Computed values

We ran r2SCAN+U+rVV10 with independent particles and r2SCAN+U+rVV10's gap, where absorption reaches 1 per μm on tetragonal CuCaO2 (P4/mmm) (remark: by direct transitions alone, 0.97 eV above the indirect gap) and found that its E(α = 1 μm⁻¹) is 1.82 eV.

When CaFeScO4 (P21/m) (gap: HSE06, wavelength: 193, thickness: 500) is calculated with r2SCAN+U with independent particles and HSE06's gap, where absorption reaches 1 per μm (remark: 0.48 eV above the gap), the E(α = 1 μm⁻¹) is 3.43 eV.

When Bi3RuO7 (P-1) (gap: HSE06, wavelength: 193, thickness: 500) is calculated with r2SCAN with independent particles and HSE06's gap, where absorption reaches 1 per μm (remark: by direct transitions alone, 0.29 eV above the indirect gap), the E(α = 1 μm⁻¹) is 1.56 eV.

We ran r2SCAN+U with independent particles and HSE06's gap, where absorption reaches 1 per μm on rhombohedral Ni3GeO6 (R3) (gap: HSE06, wavelength: 589, thickness: 500) (remark: by direct transitions alone, 0.07 eV above the indirect gap) and found that its E(α = 1 μm⁻¹) is 2.21 eV.

We ran r2SCAN+rVV10 with independent particles and HSE06's gap, where absorption reaches 1 per μm on rhombohedral Al6ZnMn2Sb6Te3 (R3) (gap: HSE06, wavelength: 248, thickness: 500) (remark: by direct transitions alone, 0.30 eV above the indirect gap) and found that its E(α = 1 μm⁻¹) is 2.28 eV.

When triclinic Zr4O9 (P1) is calculated with r2SCAN with independent particles and G0W0's gap, where absorption reaches 1 per μm (remark: by direct transitions alone, 0.08 eV above the indirect gap), the E(α = 1 μm⁻¹) is 5.52 eV.

We ran r2SCAN with independent particles and HSE06's gap, where absorption reaches 1 per μm on tetragonal Mg2CaBa2As2F4 (I4/mmm) (gap: HSE06, wavelength: 193, thickness: 500) (remark: 0.83 eV above the gap) and found that its E(α = 1 μm⁻¹) is 3.02 eV.

We ran r2SCAN with independent particles and HSE06's gap, where absorption reaches 1 per μm on triclinic ReWBa2Rb3SiO12 (P-1) (gap: HSE06, wavelength: 589, thickness: 500) and found that its E(α = 1 μm⁻¹) is 3.09 eV.

When Li5Cu3Hf2Ti2O12 (C2) (gap: HSE06, wavelength: 589, thickness: 500) is calculated with r2SCAN with independent particles and HSE06's gap, where absorption reaches 1 per μm (remark: by direct transitions alone, 0.14 eV above the indirect gap), the E(α = 1 μm⁻¹) is 3.17 eV.

We ran r2SCAN with independent particles and HSE06's gap, where absorption reaches 1 per μm on monoclinic HgCuK2SiAs3 (Pm) and found that its E(α = 1 μm⁻¹) is 1.01 eV.

We ran r2SCAN with independent particles and G0W0's gap, where absorption reaches 1 per μm on monoclinic Sn23O44 (P2/m) (gap: G0W0, wavelength: 589, thickness: 500) (remark: by direct transitions alone, 1.91 eV above the indirect gap) and found that its E(α = 1 μm⁻¹) is 3.90 eV.

We ran r2SCAN+U with independent particles and r2SCAN+U's gap, where absorption reaches 1 per μm on orthorhombic CuSmO3 (Pnma) and found that its E(α = 1 μm⁻¹) is 0.75 eV.

When orthorhombic K2TeSe (Pnma) is calculated with r2SCAN with independent particles and HSE06's gap, where absorption reaches 1 per μm (remark: by direct transitions alone, 0.70 eV above the indirect gap), the E(α = 1 μm⁻¹) is 2.93 eV.

When monoclinic TiSi39C40 (Pm) (gap: HSE06, wavelength: 589, thickness: 500) is calculated with r2SCAN with independent particles and HSE06's gap, where absorption reaches 1 per μm (remark: by direct transitions alone, 0.64 eV above the indirect gap), the E(α = 1 μm⁻¹) is 3.63 eV.

We ran r2SCAN with independent particles and HSE06's gap, where absorption reaches 1 per μm on K5V10O27F (Pm) (gap: HSE06, wavelength: 589, thickness: 500) and found that its E(α = 1 μm⁻¹) is 3.49 eV.

We ran r2SCAN+U with independent particles and r2SCAN+U's gap, where absorption reaches 1 per μm on CuO (Pbcm) (remark: by direct transitions alone, 0.23 eV above the indirect gap) and found that its E(α = 1 μm⁻¹) is 1.81 eV.